When interstitial H near the interface of nitrided SiO2 on the polar faces of 4H-SiC (0.3 Å into the amorphous SiO2 from interface 2, the C face, (000-1), of 4H-SiC against nitrided SiO2, bonded to 1 N at charge +1, bonded to 1 C at charge -1) is calculated with HSE (remark: one site in one model; a metastable level; includes a wider rearrangement of the stack; its rebonding leaves an atom further out short of a bond; this method missed its lab check), the vertical level above valence band of 4H-SiC (charge 0 to -1) is 2.06 eV, the relaxation energy after the vertical transition (charge 0 to -1) is 0.56 eV and the mass-weighted displacement ΔQ between the charge states (0/-1) is 3.1 amu^½ Å.